DFT results

At the HSE06 level, a neutral titanium antisite on the gold site in TiAu2Sn in No. 123 (32-atom host supercell) shows a density of states within about 0.4 eV of the Fermi level of 0.510 states/eV per atom.
At the MACE-MPA-0+D3(BJ) (machine-learned potential) level, CdHg3S2Te2 in No. 160 shows a formation energy of -0.18 eV/atom.
At the r2SCAN+rVV10 level, a neutral manganese monovacancy (site 1 of 3) in Mn4CrO8 in No. 12 (26-atom cell, μi = μi(pure element)) (remark: not the ground state) shows a formation energy of 4.09 eV.
At the r2SCAN level, arsenic on the germanium site in Sc3CoIn3Ge2 in No. 157 (substituted fraction x = 1/6) shows a lattice constant a of 7.051 Å, a lattice constant c of 4.019 Å, a mean distance from the doped site to its 9 nearest neighbours of 2.893 Å and a change in volume per atom of 0.149 %.
At the HSEsol level, cobalt on the platinum site (site 4 of 4) in La7RuPt4 in No. 8 (substituted fraction x = 1/12) shows a density of states within about 0.4 eV of the Fermi level of 0.587 states/eV per atom.
According to PBEsol, Ge substituting for Al (site 1 of 2) in YInAl4N6 in Cm (1 in 12) has a substitution energy of 3.53 eV.
At the r2SCAN level, Ni substituting for Cd in zinc-blende CdTe in F-43m (1 in 16) shows a substitution energy of 1.72 eV.
At the PBEsol level, the (11-20) facet of Hf6AlN in No. 148 (8.3 Å thick) shows a density of states within about 0.2 eV of the Fermi level of 0.967 states/eV per atom.